At the PBE0-D3(BJ)/SMD//B3LYP-D4 level, the aqueous cleavage of the Si-O bond of Si(OSiH3)2(CH3)-OSiH3 (a cluster model of a low-k organosilicate) by HF with H3PO4 (3 further explicit waters, etchant at 1 mol/L, its parts already together, associative path) (remark: this method missed its lab check; the change with temperature is unreliable) shows a lg(k/s⁻¹) per bond from Eyring theory at 80 °C and c(preassociated etchant) = 1 mol/L of -0.8 and a lg(k/s⁻¹) per bond from Eyring theory at 160 °C and c(preassociated etchant) = 1 mol/L of -0.2.

According to r2SCAN-D4/SMD//B3LYP-D4, the cleavage of the Ge–Sn bond by aqueous OH⁻ in the GeF₃-SnH₃ cluster model of GeSn (3 further explicit waters, etchant at 1 mol/L, associative path) (remark: this method missed its lab check; the change with temperature is unreliable) has a common logarithm of the transition-state theory (TST) rate per bond per second in 1 molar etchant at 80 °C of -0.4.

At the r2SCAN-D4/SMD//B3LYP-D4 level, water-induced Si–Si bond scission in the Si(OH)₃-SiH₃ cluster model of silicon in aqueous solution (4 further explicit waters, in pure water, associative path) (remark: this method missed its lab check; the change with temperature is unreliable) shows a log10 of the per-bond transition state theory rate in s⁻¹ at 80 °C in pure H2O of -1.1 and a log10 of the per-bond transition state theory rate in s⁻¹ at 160 °C in pure H2O of -0.3.

According to ωB97M-V/C-PCM//B3LYP-D4, the aqueous cleavage of the Si-N bond of SiCl(OH)2-NHSiH3 (a cluster model of nitride with leftover Cl) by F⁻ (3 further explicit waters, etchant at 1 mol/L, associative path) (remark: this method missed its lab check; the change with temperature is unreliable; a lower path may exist; ωB97M-V's Si-N barriers are far below those from measured etch rates) has a common logarithm of the transition-state theory (TST) rate per bond per second in 1 molar etchant at 80 °C of -1.0.

According to ωB97M-V/C-PCM//B3LYP-D4, the breaking of the Zr-O bond in a cluster model of ZrO₂, Zr(OH)₂F-OZr(OH)₃, by aqueous H₂O₂ along a pathway that preserves the latter's O-O bond (3 further explicit waters, etchant at 1 mol/L, a path on which the metal first binds the new group) (remark: this method missed its lab check; the change with temperature is unreliable; a lower path may exist; the metal has fewer neighbors than in many solids, so may react far more easily than its film; the metal may hold too few waters; ωB97M-V's barriers on metals are below measured ones; forms with a further bridge, which can be much lower, were left out) has a common logarithm of the transition-state theory (TST) rate per bond per second in 1 molar etchant at 80 °C of -5.1.

At the PBE0-D3(BJ)/SMD//B3LYP-D4 level, the cleavage of the Ga–P bond by aqueous OH⁻ in the Ga(OH)₂(H₂O)-PH₂ cluster model of GaP (2 further explicit waters, etchant at 1 mol/L, hydrolysis) (remark: this method missed its lab check; the change with temperature is unreliable; the metal has fewer neighbors than in many solids, so may react far more easily than its film; the metal may hold too few waters; ωB97M-V's barriers on metals are below measured ones) shows a common logarithm of the transition-state theory (TST) rate per bond per second in 1 molar etchant at 80 °C of -1.4.

At the r2SCAN-D4/SMD//B3LYP-D4 level, the aqueous Si(OSiH₃)(NH₂)₂-NHSiH₃ + HF reaction (Si–N cleavage, silicon oxynitride cluster model) (3 further explicit waters, etchant at 1 mol/L, associative path) (remark: this method missed its lab check; the change with temperature is unreliable; probably overstates the barrier, as another protonated group would leave first; ωB97M-V's Si-N barriers are far below those from measured etch rates) shows a common logarithm of the transition-state theory (TST) rate per bond per second in 1 molar etchant at 80 °C of 4.1.

According to LC-ωPBE-D3(BJ)/SMD//B3LYP-D4, the aqueous cleavage of the Si-O bond of Si(CH2SiH3)(OH)2-OSiH3 (a cluster model of a low-k film or a silane's monolayer) by H3PO4 (3 further explicit waters, etchant at 1 mol/L, associative path) (remark: this method missed its lab check; the change with temperature is unreliable) has a common logarithm of the transition-state theory (TST) rate per bond per second in 1 molar etchant at 80 °C of -1.3 and a common logarithm of the transition-state theory (TST) rate per bond per second in 1 molar etchant at 160 °C of -0.8.

At the DLPNO-CCSD(T)/CBS//B3LYP-D4 plus ωB97M-V/SMD solvation level, the aqueous cleavage of the Si-Br bond of Si(SiH3)3-Br (a cluster model of silicon after a halogen's etch) by HF (3 further explicit waters, etchant at 1 mol/L, associative path) (remark: this method missed its lab check; the change with temperature is unreliable; rough, as its top isn't a saddle) shows a common logarithm of the transition-state theory (TST) rate per bond per second in 1 molar etchant at 80 °C of 4.1.

According to LC-ωPBE-D3(BJ)/SMD//B3LYP-D4, the aqueous cleavage of the Ge-Si bond of Ge(SiH3)(OH)2-SiH3 (a cluster model of SiGe) by HF2⁻ (4 further explicit waters, etchant at 1 mol/L, direct path with no adduct) (remark: this method missed its lab check; the change with temperature is unreliable; ωB97M-V's barriers for Ge and SiGe are far above those from measured etch rates) has a common logarithm of the transition-state theory (TST) rate per bond per second in 1 molar etchant at 80 °C of -10.6.

According to DLPNO-CCSD(T)/CBS//B3LYP-D4 plus ωB97M-V/SMD solvation, the cleavage of the Si–Si bond in the Si cluster model SiF₃-SiH₃ by aqueous OH⁻ (3 further explicit waters, etchant at 1 mol/L, associative path) (remark: this method missed its lab check; the change with temperature is unreliable) has a common logarithm of the transition-state theory (TST) rate per bond per second in 1 molar etchant at 80 °C of 1.6.

According to ωB97M-V/C-PCM//B3LYP-D4, the cleavage of the Si-N bond in Si(OH)₃-NHSiH₃ (a Si3N4 model cluster) by aqueous F⁻ (1 further explicit water, etchant at 1 mol/L, associative path) (remark: this method missed its lab check; the change with temperature is unreliable; with so few waters the separated reactants lie too high, so the etchant seems too reactive; ωB97M-V's Si-N barriers are far below those from measured etch rates) has a common logarithm of the transition-state theory (TST) rate per bond per second in 1 molar etchant at 80 °C of 4.1.

According to r2SCAN-D4/SMD//B3LYP-D4, B–O bond scission by H₃PO₄(aq) in the B(OH)₂-OSi(OH)₃ cluster model of borosilicate glass (2 further explicit waters, etchant at 1 mol/L, associative path) (remark: this method missed its lab check; the change with temperature is unreliable) has a common logarithm of the transition-state theory (TST) rate per bond per second in 1 molar etchant at 80 °C of 3.9 and a common logarithm of the transition-state theory (TST) rate per bond per second in 1 molar etchant at 160 °C of 3.6.

According to PBE0-D3(BJ)/SMD//B3LYP-D4, the aqueous oxidation of the Ge-Ge bond of GeH(GeH3)F-GeH3 (a cluster model of germanium) by peracetic acid (3 further explicit waters, etchant at 1 mol/L, multistep oxidation) (remark: this method missed its lab check; the change with temperature is unreliable; ωB97M-V's barriers for Ge and SiGe are far above those from measured etch rates) has a common logarithm of the transition-state theory (TST) rate per bond per second in 1 molar etchant at 80 °C of -4.4.

According to PBE0-D3(BJ)/SMD//B3LYP-D4, the aqueous cleavage of the Ge-O bond of Ge(GeH3)3-OH (a cluster model of germanium) by H2O2 (keeping its O-O bond) (3 further explicit waters, etchant at 1 mol/L, associative path) (remark: this method missed its lab check; the change with temperature is unreliable) has a common logarithm of the transition-state theory (TST) rate per bond per second in 1 molar etchant at 80 °C of -3.9.

According to ωB97M-V/C-PCM//B3LYP-D4, the cleavage of the Si–O bond by aqueous HF₂⁻ in the Si(OH)F₂-OSiH₃ cluster model of SiO₂ (no further explicit waters, etchant at 1 mol/L, associative path) (remark: this method missed its lab check; the change with temperature is unreliable; with so few waters the separated reactants lie too high, so the etchant seems too reactive) has a common logarithm of the transition-state theory (TST) rate per bond per second in 1 molar etchant at 80 °C of 5.8.